First-principles data

With PBE, we obtain for a monoclinic Bi2Sb2Se3Te3(010) slab (space group Cm, monoclinic) (4.2 Å film) an ionisation energy of 5.16 eV. Calculations on a sheet of BiSbTe3 with HSE06@PBE yield an ionisation energy of 5.43 eV. Calculations on the (100) surface of BaBiO2Br (space group I4mm) (4.1 Å film) with SCAN yield an ionisation energy of 5.75 eV. Calculations on a (110)-oriented surface of gray tin (Sn) (9.4 Å film, hydrogen-capped) with PBEsol+D3(BJ) yield an ionisation energy of 4.44 eV. Calculations on a 2D form of monoclinic In4TeSeS2 (space group Pm, monoclinic) (2 layers) with HSE06@PBE (remark: doubtful) yield an ionisation energy of 6.29 eV. Calculations on a rhombohedral AlGa3InP5(11-20) slab (space group R3m, rhombohedral) (3.9 Å film) with PBEsol yield an ionisation energy of 5.64 eV. Calculations on an ilmenite-type SnMgO3(11-20) slab (space group R-3, rhombohedral) (10.5 Å film) with PBE+D3 yield an ionisation energy of 6.78 eV. Calculations on a rhombohedral BiNaSSe(11-20) slab (space group R3m, rhombohedral) (4.1 Å film) with PBEsol yield an ionisation energy of 4.84 eV. With HSE06, we obtain for a 2D form of Zr3SeS5 an ionisation energy of 6.76 eV. Calculations on a 2D form of orthorhombic AlOCl (space group Pmmn, orthorhombic) (3 layers) with r²SCAN yield an ionisation energy of 8.22 eV. Calculations on a cubic ZrCs2I6(111) slab (6.7 Å film) with HSE06@PBE yield an ionisation energy of 6.33 eV. With optB88-vdW, we obtain for a 2D form of rhombohedral ordered In0.5Ga0.5S (space group R3m, rhombohedral) (1 layer) (remark: doubtful) an ionisation energy of 6.77 eV. With r²SCAN, we obtain for an antifluorite Mg2Ge(111) slab (7.3 Å film) an ionisation energy of 3.42 eV. With PBE, we obtain for a trigonal ordered In0.5Al0.5N(11-20) slab (space group P3m1, trigonal) (8.3 Å film) an ionisation energy of 5.27 eV. With LDA, we obtain for a 2D form of monoclinic CrBr2 (space group C2/m, monoclinic) (2 layers) (remark: not the ground state) an ionisation energy of 4.94 eV. Calculations on a sheet of Sc2Ge2S5 (space group P-3m1) (1 layer) with rev-vdW-DF2 yield an ionisation energy of 6.24 eV.